Simulation summary

Ti2SSe2Te (space group P3m1), Sb_Ti center (next to 3 Se and 3 Te), site fraction 1/8 by PBEsol => density of states N(E) averaged over approximately EF ± 0.4 eV 0.583 states/eV per atom